First-principles data

At the LAK level, Ag2Mg2SrBa (#63) (remark: doubtful: it includes the strain energy of another functional's geometry) shows a formation energy of -0.13 eV/atom.
According to AM05, Sn2CoAg5 (#160) (remark: doubtful: it includes the strain energy of another functional's geometry) has a formation energy of 0.08 eV/atom.
According to GGA-PBEsol, ZnTi8C4 (#87) has a formation energy of -0.66 eV/atom.
According to WC, RuSiO4 (Cmmm) (remark: doubtful: it includes the strain energy of another functional's geometry) has a formation energy of -1.83 eV/atom.
At the GGA-PBEsol level, ordered Sn0.5Ge0.5O2 (#119) shows a formation energy of -1.62 eV/atom.
At the WC level, ZnNb5 (#123) shows a formation energy of 0.06 eV/atom.
According to HSE, Hf2FeSi2 (#71) has a formation energy of -0.52 eV/atom.
At the SevenNet-0 (machine-learned potential) level, HgMn5S4Se2 (#156) shows a formation energy of -0.41 eV/atom.
According to PET-OMat-S (machine-learned potential), AlNi5Re (#123) has a formation energy of -0.05 eV/atom.
According to HSE, ZnNiFe2N (#123) (remark: doubtful: it includes the strain energy of another functional's geometry) has a formation energy of -0.05 eV/atom.
At the SevenNet-0 (machine-learned potential) level, Pb2CdS3 (I4/mmm) shows a formation energy of -0.53 eV/atom.
According to r²SCAN, Cd4Rh2Mn (#123) has a formation energy of -0.08 eV/atom.
According to r²SCAN, PdS5 (#12) (remark: doubtful: it relaxed to a cell whose proportions differ from the given one's by over 8%) has a formation energy of -0.01 eV/atom.
At the PET-OMAD-S (machine-learned potential) level, ordered Cd0.75Zn0.25Te (#12) shows a formation energy of -0.23 eV/atom.
At the GGA-PBEsol level, GaSbAl4N2P4 (#8) shows a formation energy of -0.45 eV/atom.
According to r²SCAN, ZnNiAs (#129) has a formation energy of -0.25 eV/atom.
At the LDA level, CaPdPb4 (Cmcm) (remark: doubtful: it includes the strain energy of another functional's geometry) shows a formation energy of -0.30 eV/atom.
According to optPBE-vdW, SnCd4SiO8 (#156) has a formation energy of -1.62 eV/atom.
According to SevenNet-l3i5 (machine-learned potential), Al3Rh2Ru (#164) has a formation energy of -1.01 eV/atom.
At the LDA level, Ir6TiNb (#187) (remark: doubtful: it includes the strain energy of another functional's geometry) shows a formation energy of -0.64 eV/atom.
At the HSE level, In2Pd4LuMg (#166) (remark: doubtful: it includes the strain energy of another functional's geometry) shows a formation energy of -0.92 eV/atom.
At the LDA level, TiWV2C4 (C2/m) (remark: doubtful: it includes the strain energy of another functional's geometry) shows a formation energy of -0.49 eV/atom.
At the RPA@r2SCAN level, Ni5TiAs (#123) shows a formation energy of -0.30 eV/atom.
At the r2SCAN+D3(BJ) level, Sb4Te3 (R-3m) shows a formation energy of -0.09 eV/atom.
According to OFR2, Au5CaSi2 (#71) (remark: doubtful: it includes the strain energy of another functional's geometry) has a formation energy of -0.31 eV/atom.
At the rMS-RPBEl level, MnAs2Se2 (#164) (remark: doubtful: it includes the strain energy of another functional's geometry) shows a formation energy of -0.04 eV/atom.
According to r²SCAN, ordered In0.6Ga0.4Sb (#119) has a formation energy of -0.22 eV/atom.
According to GGA-PBEsol, Ga2ZnPd4Sc (#119) has a formation energy of -0.74 eV/atom.
According to GGA-PBEsol, BiBa2SbO6 (#8) has a formation energy of -2.12 eV/atom.
At the BEEF-vdW level, Hf3Ni4 (I4/mmm) shows a formation energy of -0.37 eV/atom.
At the HSE level, WCo4 (I4/m) (remark: doubtful: it includes the strain energy of another functional's geometry) shows a formation energy of 0.20 eV/atom.
At the GGA-PBEsol level, MgAlInSiO6 (R3) shows a formation energy of -2.58 eV/atom.